Calculated properties

1. Sc3ZrN4 [Cmmm, orthorhombic]: DFT-r2SCAN resistivity at 300 K (a) 11 μΩ cm, resistivity at 300 K (b) 11 μΩ cm, resistivity at 300 K (c) 11 μΩ cm
2. Fe5Ge [P-3m1, trigonal]: DFT-PBEsol resistivity at 300 K (a) 26 μΩ cm, resistivity at 300 K (c) 24 μΩ cm
3. Sc5GeS4 [I4/m, tetragonal]: DFT-r2SCAN resistivity at 300 K (a) 25 μΩ cm, resistivity at 300 K (c) 24 μΩ cm
4. TiMnCo2 [P4/mmm, tetragonal]: DFT-PBEsol resistivity at 300 K (a) 15 μΩ cm, resistivity at 300 K (c) 14 μΩ cm
5. Ni2Ga3 [P-3m1]: DFT-r2SCAN resistivity at 300 K (a) 6.2 μΩ cm, resistivity at 300 K (c) 9.1 μΩ cm
6. Ti2MnPt [P4/mmm, tetragonal]: PBEsol with spin–orbit coupling resistivity at 300 K (a) 33 μΩ cm, resistivity at 300 K (c) 48 μΩ cm
7. Hf6GaBi2 [P-62m, hexagonal]: PBEsol with spin–orbit coupling resistivity at 300 K (a) 140 μΩ cm, resistivity at 300 K (c) 24 μΩ cm
8. YCuSb2 [P4/nmm, tetragonal]: DFT-r2SCAN resistivity at 300 K (a) 15 μΩ cm, resistivity at 300 K (c) 110 μΩ cm
9. Sr2Cu6P5 [I4/mmm]: DFT-r2SCAN resistivity at 300 K (a) 36 μΩ cm, resistivity at 300 K (c) 41 μΩ cm
10. MnPd4Au3 [I4/mmm, tetragonal]: DFT-PBEsol resistivity at 300 K (a) 4.0 μΩ cm, resistivity at 300 K (c) 4.2 μΩ cm
11. marcasite-type nickel diarsenide: DFT-r2SCAN resistivity at 300 K (a) 16 μΩ cm, resistivity at 300 K (b) 18 μΩ cm, resistivity at 300 K (c) 14 μΩ cm
12. LiCaPb [P-6m2]: DFT-r2SCAN resistivity at 300 K (a) 54 μΩ cm, resistivity at 300 K (c) 52 μΩ cm
13. YAu [Cmcm, orthorhombic]: PBEsol with spin–orbit coupling resistivity at 300 K (a) 26 μΩ cm, resistivity at 300 K (b) 41 μΩ cm, resistivity at 300 K (c) 32 μΩ cm
14. SrMgIr2Si [P4/nmm, tetragonal]: DFT-r2SCAN resistivity at 300 K (a) 24 μΩ cm, resistivity at 300 K (c) 6.3 μΩ cm
15. DyMgSn [I4/mmm]: DFT-r2SCAN resistivity at 300 K (a) 20 μΩ cm, resistivity at 300 K (c) 51 μΩ cm
16. LaMg2 [P63/mmc]: DFT-r2SCAN resistivity at 300 K (a) 140 μΩ cm, resistivity at 300 K (c) 200 μΩ cm